Simulation summary

underdense amorphous InGaZnO$_4$ of density 5.53 g/cm³, O atom (neighbours Ga at 1.81 Å (which has 4 O), Zn at 1.97 Å (4 O), In at 2.15 Å (5 O); 2.81 Å from the defect) at an O vacancy (charge +1; the missing O was bonded to 2 In and 1 Ga; nearest metals Ga at 1.3 Å, In at 1.9 Å, In at 2.7 Å, Ga at 3.3 Å and Zn at 3.6 Å) by LAK on r2SCAN geometries (remark: a learned potential made the glass; this form is never the stable one in HSE06) -> net s spin on the atom (in its PAW sphere) 0.003 electrons, net p spin on the atom (in its PAW sphere) 0.052 electrons